1. the aqueous cleavage of the In-As bond of In(OH)2(H2O)-AsH2 (a cluster model of InAs) by OH⁻, 2 further explicit waters, etchant at 1 mol/L, hydrolysis: ωB97M-V/SMD//B3LYP-D4 (remark: this method missed its lab check; no saddle was found, so a constrained structure stands in for it; includes the metal's uptake of water; the metal may hold too few waters) G_rel of the first TS (In-O forming, In-As breaking) at 25 °C, referenced to the free reactants 62.7 kJ/mol
2. perovskite BaTiO3 with 2 K for Ba and 2 Nb for Ti per 8 formula units, a single unstressed quasi-random cell: LDA (remark: not checked against measurements) total energy minus the combined energy of 0.75 BaTiO3 and 0.25 KNbO3, each in the perovskite structure 39.0 meV per formula unit
3. beta-Si3N4, H at an interstitial site complexed with Al incorporated on the Si sublattice, μ_tot(q = -1) = 1 μB, μ_tot(q = -2) = 0 μB: HISS (remark: one charge is never the lowest (negative U); it has rearranged away from the named sites; the pair isn't bound at some charges; such values missed their lab check) Franck–Condon shift d_FC in charge state -1, from the geometry of charge state -2 2.37 eV, Franck–Condon shift d_FC in charge state -2, from the geometry of charge state -1 1.74 eV
4. amorphous InGaZnO4, O atom (bonded to 1 Ga and 2 Zn; 3.11 Å from the defect) at interstitial H (charge -1; as H on metal; nearest metals Ga at 1.7 Å, Zn at 1.7 Å, Zn at 2.7 Å, Ga at 3.3 Å and Ga at 3.3 Å): r2SCAN (remark: not checked against measurements; a learned potential made the glass; usually not the lowest form at this charge; includes a lasting rearrangement of the glass; without the cell's charged background, about 0.2 eV higher per unit of positive charge; with the core hole its sign may differ) O 1s XPS binding energy shift (initial-state approximation) referenced to the mean of all O sites in the defect-free film 0.04 eV, initial-state contribution to the O 1s binding energy shift, referenced to the same atom with no defect present -0.10 eV
5. amorphous mixed oxide of indium, gallium and zinc in the atomic proportions 2:1:3, O atom (of a hydroxyl; neighbours Zn at 2.07 Å (which has 5 O), In at 2.23 Å (6 O), In at 2.30 Å (6 O); H at 0.986 Å; 0.99 Å from the defect) at interstitial H (charge +1; as a hydroxyl; nearest metals In at 2.3 Å, Zn at 2.5 Å, In at 2.6 Å, Zn at 3.0 Å and In at 3.1 Å): LAK with a full core hole on r²SCAN geometries (remark: such values missed their lab check; a learned potential made the glass) O K-edge XAS onset shift vs. the same atom in the defect-free structure 2.07 eV, O K-edge XANES centroid shift (same atom, with defect minus without) 1.14 eV
6. stepped Ta(110) surface with a single Ti adatom at a close-packed step: PBEsol (remark: functionals disagree on its spin) E_step − E_terrace (adatom at the lower step edge) -1.070 eV
7. the aqueous cleavage of the Si-F bond of Si(SiH3)3-F (a cluster model of silicon after a halogen's etch) by water, 6 further explicit waters, in pure water, associative path: PBE0-D3(BJ)/SMD//B3LYP-D4 (remark: this method missed its lab check; in ωB97M-V/SMD it lies below a neighboring minimum, so is no barrier from that side) free energy of TS1 (Si–O formation with H transfer) relative to the isolated reactants at 25 °C 51.1 kJ/mol
8. V_In near the HfO2/In-terminated InAs(001) interface, 3.5 Å into the InAs from interface 2, the lower cation-terminated (001) face of InAs against HfO2, at a site bonded to 4 As: HISS (remark: one site in one model; a nearby site is lower; a lower state of another sort isn't counted; not converged with the cell's size; the same calculation in HSE06 missed its lab check) U_eff (q = -2) -0.29 eV